Simulation summary

Si(001)-(2×1):Cl with rebonded SB steps, reaction PH3(g) + Cl* → PH2* + HCl(g) (exchange with a surface group; the two bonds swap partners) at a surface Si atom that is rebonded to a step, surface supercell of 4.73 nm²
functional: r²SCAN+rVV10
P-Si internuclear distance across the new bond in the optimized product structure: 2.27 Å